First-principles data

Na3VO4 in I-42m; DFT-LDA; E_form -2.4 eV per atom [experiment: Na3VO4 (phase not stated): formation enthalpy = -420.2 kcal/mol (298 K)]
EuAu₂B₂ in Fddd, #70; PBE+U; E_form 0.1 eV per atom
RuCoNiSi₆ in P3m1, #156; DFT (PBEsol); E_form -0.5 eV per atom
Mg3NiBi in P42/mnm; DFT (PBE); E_form -0.1 eV per atom
gamma-yttrium pyrosilicate in P2₁/c, #14; MACE-MPA-0 (machine-learned potential); E_form -3.4 eV per atom
TaSn₂S₆ in P-3m1, #164; DFT (PBE) (remark: doubtful: it includes the strain energy of another functional's geometry); E_form -0.5 eV per atom
NaHTa2O6 in R3; SevenNet-l3i5 (machine-learned potential); E_form -2.2 eV per atom
aluminium vanadate in I4₁/a, #88; r2SCAN meta-GGA (remark: doubtful: it includes the strain energy of another functional's geometry); E_form -2.7 eV per atom